Compound; Symmetry; Case; Theory; Remark; Result
the gas-phase dissociative ionization e⁻ + Ni(OH)(hfac) → Ni(hfac) + OH⁺ + 2 e⁻; -; hfac: hexafluoroacetylacetonato; PBE0-D3(BJ)//ωB97X-D3(BJ); not checked against measurements; thermodynamic threshold energy at 0 K 16.29 eV
antimony-doped rutile GeO2 (P42/mnm), 6.25% Ge-site substitution, 2.2×10²¹ cm⁻³; -; periodic array of neutral dopants, at the undoped r2SCAN lattice, no spin-orbit coupling; HSE06 on r2SCAN geometries; not checked against measurements; "rigid-band EF − E_CBM of the pure host at equal electron concentration 1.595 eV; g(EF) of the undoped host in the rigid-band model at equal electron concentration 2.9e+21 per eV per cm³"
bare W(110); -; "C atom (in C8H10O2Ru; bonded to O and Ru, and to 3 W of the surface; one of 2 alike) of the adsorbed product of the step Ru(dmbd)(CO)3 → Ru(dmbd)(CO)2* + CO* (dmbd = 2,3-dimethylbutadiene), coverage 0.88 per nm²"; r2SCAN ΔSCF on r2SCAN+rVV10 geometries; "its lab check passed, but had no case like this; the product may have lower forms"; BE(C 1s) relative to the Fermi edge with single-line experimental calibration 284.36 eV
corundum (Al2O3); -; H_{i}–Zn_{Al} complex, in its lowest form at each charge; DD-r2SCAN; not checked against measurements; "relaxation volume ΔV_rel of the +1 charge state, Fermi energy at the valence band edge 8.7 Å^3; Ω_rel for q = +1 with EF at the conduction-band minimum 16.7 Å^3"
A-La2O3; -; O_{i}–Ge_{La} complex, charge 0, spin 1/2, about C1 symmetry, nucleus: La with 7 O at 2.36 to 2.72 Å, 2.49 Å from the atom with the most spin; hybrid DFT (HSE06); this charge is never the stable one; "Voronoi atomic spin population ρ 0.017 electrons; spin-up minus spin-down s occupation in the atom's PAW sphere 0.002 electrons; PAW-sphere p spin population of the atom 0.011 electrons; d contribution to the site's PAW-sphere spin magnetisation 0.002 electrons; f-electron spin density integrated over the atomic PAW sphere 0.002 electrons"
orthorhombic (Pca2_1) Hf0.5Zr0.5O2(001) ferroelectric capacitor with O-terminated IrO2(100) electrodes at zero bias; -; 8 cation planes thick, ordered alloy, rutile IrO2 strained to fit the film, abrupt single-domain model, polarization counted from cubic fluorite, with 1 O added for each outermost cation at its top interface, polarized toward the top interface; TASK on r2SCAN+rVV10 geometries; "the same calculation in HSE06 missed its lab check; carriers spilled into the film in r2SCAN+rVV10, so barriers and fields reflect a pinned band edge, not the interface"; "Schottky barrier for electrons ΦBn (P away from the contact) 4.36 eV; n-type Schottky barrier with polarisation pointing towards the interface 5.85 eV; p-type SBH (polarization away from the interface) 1.02 eV; hole Schottky barrier height with polarization pointing toward the interface -0.46 eV"
hexagonal InN; P63mc, no. 186; wurtzite structure, in tension along [10-10], other stresses relaxed; DFT (r2SCAN); -; small-strain Young's modulus 158 GPa
zincblende GaP; -; Sr_{Ga}, with the pure elements as reservoirs; rev-vdW-DF2 with HSE06 band edges; "not converged with the cell's size; not checked against measurements"; "defect formation energy at mid-gap 1.27 eV; most stable charge state with the Fermi level at midgap -1 e"
hexagonal WC; P-6m2, no. 187; Pd impurity, rich limits set by the pure elements or spontaneous vacancies, ignoring other compounds; RPBE on r2SCAN geometries; "the same calculation in r2SCAN missed its lab check; this route is in doubt"; "activation energy for C-vacancy-mediated diffusion at equilibrium under W-rich conditions, referenced to the most stable site 8.57 eV; equilibrium activation energy for diffusion by the C vacancy mechanism, relative to its most stable site (C-rich limit) 9.79 eV"
amorphous Ga-Zn oxide (Ga:Zn = 1:5); -; "O atom (bonded to 4 Zn; 3.16 Å from the defect) at an O vacancy holding one H (charge -1; as H on metal; the missing O was bonded to 1 Ga and 3 Zn; nearest metals Ga at 1.6 Å, Zn at 1.8 Å, Zn at 2.1 Å, Zn at 2.7 Å and Ga at 3.2 Å)"; LAK on r2SCAN geometries; "such values missed their lab check; a learned potential made the glass; metals trap two of the electrons, and in HSE06 such forms are almost never as stable as charge +1"; ¹⁷O quadrupolar coupling constant C_Q 4.49 MHz
cubic CoSi2; Fm-3m, no. 225; cleavage fracture on a (111) plane decorated with B_Si substitutional defects, fluorite-type structure, 2.05 B per nm² or 1 per 4 primitive cells of the plane, neutral cell, cut between atomic planes 1.53 Å apart, with Si outermost on both sides; DFT (r2SCAN); -; "decohesion stress at 0.25 Å opening without atomic relaxation 27.0 GPa; decohesion stress at 0.45 Å opening without atomic relaxation 31.2 GPa; decohesion stress at 0.65 Å opening without atomic relaxation 28.0 GPa; decohesion stress at 0.9 Å opening without atomic relaxation 21.4 GPa; decohesion stress at 1.4 Å opening without atomic relaxation 10.3 GPa; decohesion stress at 2.2 Å opening without atomic relaxation 3.23 GPa"
Si0.5Ge0.5(100)-(2×1), with one H on each dimer atom; -; "C atom (in C5H5Mg; bonded to H, 2 C and Mg; one of 5 alike) of the adsorbed product of the step Si-H* + MgCp2 → Si-Mg(C5H5)* + CpH, coverage 0.82 per nm²"; r2SCAN ΔSCF on r2SCAN+rVV10 geometries; "its lab check passed, but had no case like this; one random arrangement of the alloy; the product may have lower forms"; BE(C 1s) relative to E_vac of the surface prior to adsorption (single-line experimental calibration) 289.45 eV
hydroxylated α-cristobalite SiO2(101) (single silanols, 4.9 OH/nm²); -; band of the symmetric C-H stretch of CH3 bonded to C (2 modes per cell) at the reacting site after the step O-H* + Hf(MeCp)2Me(OMe) → O-Hf(MeCp)2Me* + MeOH, 1.6 nm² cell; r2SCAN+rVV10; "such values missed their lab check in r2SCAN+rVV10; the product may have lower forms"; "ω_harm (intensity-weighted mean) 3014 cm-1; anharmonic wavenumber ν̃_anh (Morse approximation) 2884 cm-1; harmonic band position after H → D exchange 2169 cm-1"
Ti_Ga-H complex near the a-HfO2/a-InGaZnO4 interface; -; 2.9 Å into the amorphous InGaZnO4 from interface 1; DFT (r2SCAN); "one site in one model; not checked against measurements"; passivation reaction energy referenced to H2 molecules, with the Fermi level at mid-gap of amorphous InGaZnO4 (negative = exothermic) -1.21 eV
ferroelectric orthorhombic HfO2; -; H_{i}–La_{Hf} complex, charge -1, spin 1/2, about C1 symmetry, nucleus: O with 2 Hf at 2.00 to 2.03 Å and 1 La at 2.40 Å, 2.47 Å from the atom with the most spin; r2SCAN on HSE06 geometries; "this charge is never the stable one; the electron may be partly the host's own"; "¹⁷O nuclear quadrupole coupling e²Qq/h 0.92 MHz; Voronoi atomic spin population ρ 0.036 electrons"
amorphous In-Zn-O with In:Zn = 1:1; -; "Zn atom (bonded to 4 O; 3.87 Å from the defect) at interstitial H (charge -1; as a hydroxyl; nearest metals In at 2.5 Å, In at 2.7 Å, In at 2.8 Å, In at 2.8 Å and In at 3.1 Å)"; HSE06 on r2SCAN geometries; "such values missed their lab check; a learned potential made the glass; it may ionize in a larger cell; metals trap two of the electrons, and in HSE06 such forms are almost never as stable as charge +1"; ⁶⁷Zn quadrupolar coupling constant C_Q -15.2 MHz
amorphous In-Ga-O with In:Ga = 3:1; -; O atom (bonded to 2 In and 1 Ga at 1.90 to 2.18 Å) (the higher in coupling of 2 such), defect-free, quenched sample 8; LAK on r2SCAN geometries; "such values missed their lab check; a learned potential made the glass"; ¹⁷O quadrupolar coupling constant C_Q 4.51 MHz
Zn4SeS3; P-43m; P on Se's site, an ordered alloy; hybrid DFT (HSE06); not checked against measurements; full width at half maximum of the emission band at 300 K for electron capture at charge 0 0.38 eV
hexagonal BN; -; As_{i}; r2SCAN+rVV10 with HSE06 band edges; "a lower state may be missing; an unsure finite-size correction; the host's gap may be too narrow"; "(-3/-1) level relative to the valence band maximum 4.72 eV; (-3/-1) level's depth below the conduction band minimum 0.80 eV"
bare Ir(111); -; ordered monolayer of the phosphonic acid C18H39O3P (R-PO(OH)2 → RPO3H* + ½ H2, R = octadecyl), 3.93 molecules per nm², 1 per cell; rev-vdW-DF2; "this kind of calculation missed its lab check; such changes were mostly too negative"; work function difference (coated minus uncoated) -2.11 eV
AlI2 adsorbed on Al-terminated Ni2Al3(10-11); -; -; optB88-vdW//rev-vdW-DF2; "the same calculation in rev-vdW-DF2 missed its lab check; some starts fell apart, so it may be short-lived"; ΔEf (vs. Al(s), HI(g), H2(g)) -3.76 eV
(111)-oriented polar orthorhombic Hf0.5Zr0.5O2 (space group Pca2_1) between short-circuited (0001)-oriented ruthenium electrodes; -; 6 cation planes thick, ordered alloy, hcp Ru strained to fit the film, abrupt single-domain model, polarization counted from cubic fluorite, with Mo in place of all the outermost cations and 1 O added for each outermost cation at its top interface, polarized toward the top interface; r2SCAN+rVV10; "not checked against measurements; the film became distorted at an interface"; "zero-field Pz of the mid-film structure (cubic fluorite reference) 42.1 μC/cm2; out-of-plane strain εzz in the middle of the film (vs. bulk at the same in-plane lattice constants) -0.9 %; mean out-of-plane polar shift between the cation and anion sublattices in the bulk 0.17 angstrom"
hydroxylated monoclinic ZrO2(-111) surface (4.5 bridging OH/nm²); -; "Hf atom (in C6H16HfN2; bonded to 2 N, and to 4 O of the surface) of the adsorbed product of the step O-H* + O-Hf(NEtMe)3* → (O)2Hf(NEtMe)2* + HNEtMe (earlier: Hf(NEtMe)4 binds at O-H and loses NEtMe as HNEtMe), coverage 0.75 per nm²"; r2SCAN on r2SCAN+rVV10 geometries; the product may have lower forms; "ground-state q_Bader(Hf) 2.45 e; Q_Bader of Hf (final state, incl. core-hole charge) 2.51 e; screening electrons gained by the adsorbate with the core hole (Bader count, which overstates charge transfer) 0.51"
Ir(111)/bcc Ta(110) CSL heterointerface containing W; -; substituting on the most open Ir site, one solute atom per 0.77 nm², matched at 6:5 surface cells, rotated by 19.5°, Ta strained by 0.8% and -1.3%; DFT (r2SCAN); "not checked against measurements; an idealized interface, with no sites tried inside the Ta"; solute segregation energy, referenced to a substitutional site in bulk Ir (negative values favour segregation) 1.06 eV
GaAlSb2; P-4m2; interstitial Ru, an ordered alloy; r2SCAN+rVV10 with HSE06 band edges; "a lower state may be missing; a charge may not be stable"; "0–0 transition energy for electron capture starting from charge state +1 0.87 eV; Franck–Condon shift for electron capture at charge +1 0.13 eV; mean phonon energy of the q → q − 1 electron-capture transition with q = +1 18 meV; lower bound on the HR factor for electron capture at charge +1 7.0; classical CC-diagram barrier to nonradiative electron trapping by a defect of charge +1 1.06 eV; full width at half maximum of the emission band at 300 K for electron capture at charge +1 0.20 eV"
gaseous NiH(dmamp); -; name: (1-dimethylamino-2-methyl-2-propoxo)hydridonickel; ωB97M-V//ωB97X-D3(BJ); -; "Ni 3d component of the MO hosting the attached electron after geometry relaxation of the anion 90 %; O 2p component of the MO hosting the attached electron after geometry relaxation of the anion 5 %; RMS radius of the excess-electron orbital in the relaxed anion 1.0 angstrom"
trigonal YOF; -; As_{O}; DFT (r2SCAN); -; "arsenic Bader net charge at a total defect charge of +7 2.75 e; arsenic Bader net charge at a total defect charge of +5 1.64 e; arsenic Bader net charge at a total defect charge of +3 0.50 e; arsenic Bader net charge at a total defect charge of +1 -0.58 e; arsenic Bader net charge at a total defect charge of 0 -1.08 e; arsenic Bader net charge at a total defect charge of -1 -1.59 e"
parallel bilayer of MoSi2N4 midway between AbBcBbA BcCaCcB and AbBcBbA CaAbAaC stacking; -; at +2% biaxial strain, sites lettered from the bottom, anions in capitals; optB86b-vdW; not checked against measurements; "total energy relative to AbBcBbA BcCaCcB stacking 13.72 meV per unit cell; perpendicular distance between facing atomic planes of neighbouring layers 3.069 angstrom"
AlEt3 adsorbed on bare GaN(10-10); -; coverage 1.01 per nm², intact; r2SCAN+rVV10; "not checked against measurements; counts from the monomer, though the vapour can be largely dimers; at best metastable, as a reacted form is lower in r2SCAN+rVV10"; binding energy to the surface (negative if bound) -2.90 eV
acid hydrolysis of the Si–Si bond in the silicon cluster model SiF3-SiH3 by H3O⁺ in aqueous solution; -; 3 further explicit waters, etchant at 1 mol/L, associative path; ωB97M-V/C-PCM//B3LYP-D4; "this method missed its lab check; probably too high, as the hydronium must stay beside the bond"; "Gibbs free energy of the reactant complex relative to the separated reactants at 25 °C 43.8 kJ mol⁻¹; Gibbs free energy of the first transition state (Si-O bond formation and H transfer) relative to the separated reactants at 25 °C 112.8 kJ mol⁻¹; Gibbs free energy of the intermediate (adduct) relative to the separated reactants at 25 °C 89.0 kJ mol⁻¹; ΔG(separated reactants → TS2) at 25 °C (H transfer with Si–Si bond breaking) 202.8 kJ mol⁻¹; free energy of the product complex with respect to the isolated reactants at 25 °C -50.2 kJ mol⁻¹"
extra H₂O molecule, whole or dissociated into two OH groups, in amorphous In-Zn oxide (In:Zn = 1:3); -; mean over sites beside voids; HISS; "a learned potential made the glass; not checked against measurements, and a related check on crystals missed; the sites that gave a value needn't be typical"; E_2OH − E_molecule -0.56 eV
V_Ga near the interface of Al2SiO5 with the (0001) face of GaN; -; 1.5 Å into the GaN from interface 2, the N face, (000-1), of GaN against Al2SiO5, at a site bonded to 4 N; hybrid DFT (HSE06); "one site in one model; the defect moves or rebonds away from this site; this method missed its lab check"; Fermi-contact term A_iso for N-14, atom of highest spin density, q = +4 37.0 MHz